{"formula": "HgMg2ZnSeTe3", "sg": "Amm2", "xc": "PET-MAD-S 1.6 (machine-learned potential)", "volume [Å³/atom]": 31.1}
{"formula": "BaAuAs", "sg": "P-6m2", "xc": "PET-MAD-S 1.6 (machine-learned potential)", "volume [Å³/atom]": 27.7}